Calculated properties

## Sr2ZnBiAs (space group #36)
HSEsol results
calculated smallest direct gap: 0.848 eV
hole mass (harmonic mean over directions): 0.144 m_e

## MnAgF6 (space group #148)
r2SCAN meta-GGA results
volume: 12.7 Å³/atom

## TiTa3Nb2N6 (space group #155)
BEEF-vdW results
calculated band gap: 0.00 eV

## Ta2NbB6 (space group P6/mmm)
r2SCAN meta-GGA results
formation energy: -0.71 eV/atom

## CsKPdGe2 (space group #187), +2% biaxial strain in the (10-10) plane
B3LYP results
lowest optical phonon at the zone centre (negative if imaginary): 17.85 cm⁻¹

## In5Ga3Sb8 (space group I-4m2)
PET-OMat-S (machine-learned potential) results
formation energy: -0.11 eV/atom

## LaScPt2Zn (space group #119)
BEEF-vdW results
density of states within about 0.2 eV of the Fermi level: 0.774 states/eV per atom

## AgSn2 (space group #166)
r2SCAN+rVV10 results
volume: 24.9 Å³/atom

## Sc2SbO2 (space group #139)
MACE-MPA-0 (machine-learned potential) results
volume: 16.8 Å³/atom

## Cd2SnPbSb4 (space group I-4)
r2SCAN meta-GGA results
formation energy: -0.05 eV/atom

## MoGe (space group Cmcm), on the lattice of MoSi
HSE06 hybrid DFT results
calculated band gap: 0.00 eV

## Nb2C (space group #162), on the lattice of W2C
DFT (PBEsol) results
resistivity at 300 K: 27.5 μΩ cm
experimental value: unstrained Nb2C (hcp, P63/mmc): resistivity = 65 μΩ cm (298 K)